Simulation summary

Compound; Functional; Remark; Result
a-Si0.76Y0.24OxNy (N/(N+O) = 0.54); r2SCAN+rVV10; a learned potential made the glass; "density 3.512 g/cm³; Young's modulus 143 GPa; mean coordination of the cations 4.56; mean bond length 1.929 Å; formation energy -2.11 eV/atom"
melt-quenched amorphous In0.45Zn0.36Sn0.19O1.42; r2SCAN+rVV10; a learned potential made the glass; "density 6.506 g/cm³; Young's modulus 111 GPa; mean coordination of the cations 5.23; mean bond length 2.095 Å; formation energy -1.72 eV/atom"
amorphous Si63La37 oxide; a learned potential; -; "density 3.883 g/cm³; number density 67.12 atoms/nm³; mean coordination of the cations 5.149"
amorphous Ti61Zr39 oxide; r2SCAN+rVV10; a learned potential made the glass; "density 4.585 g/cm³; Young's modulus 121 GPa; mean coordination of the cations 6.00; mean bond length 2.026 Å; formation energy -3.44 eV/atom"